Sb4S4I3Cl [Cm, monoclinic], using the Sb4Se4I3Cl cell parameters by r2SCAN+D3(BJ) → mean nearest-neighbour distance 2.756 Å, ⟨d_NN⟩ (S site, 3-fold coordination) 2.696 Å
In3Ga2AsSb4 [R3m, rhombohedral], -2.25% [0001] uniaxial strain, lateral dimensions fixed by r2SCAN meta-GGA → mean nearest-neighbour distance 2.647 Å, shortest In–X distance (X in the first shell) 2.686 Å, longest In–X distance (X = first-shell neighbor) 2.807 Å
KTlH2Br4 [I422], on the lattice of KTlH2Cl4 by r2SCAN meta-GGA → mean nearest-neighbour distance 2.077 Å, mean first-shell distance ⟨R⟩ for the Br site 1.682 Å
LaSeCl [Pnma, orthorhombic], using the LaTeCl cell parameters by r2SCAN meta-GGA → mean nearest-neighbour distance 3.074 Å, ⟨d_NN⟩ (Se site, 13-fold coordination) 3.592 Å
SrSi [R-3m], on the lattice of SrAl by r2SCAN meta-GGA → mean nearest-neighbour distance 2.969 Å, ⟨d_NN⟩ (Si site, 3-fold coordination) 2.601 Å
Zr2TaN3 [Immm], on the lattice of Zr2VN3 by r2SCAN meta-GGA → mean nearest-neighbour distance 2.229 Å, ⟨d_NN⟩ (Ta site, 6-fold coordination) 2.226 Å
Al2S2Se [Cc, monoclinic] by r2SCAN meta-GGA (remark: doubtful: two programs disagree under PBEsol) → mean nearest-neighbour distance 2.251 Å, a 11.41 Å, ⟨d_NN⟩ (Al site, 4-fold coordination) 2.318 Å
HgO [R3m], on the lattice of CdO by r2SCAN meta-GGA → mean nearest-neighbour distance 2.179 Å, ⟨d_NN⟩ (Hg site, 4-fold coordination) 2.198 Å